Computed values

RPBE predicts that perovskite potassium trifluoronickelate (Pm3̄m, no. 221) has a net spin moment of 0.00 μB per atom.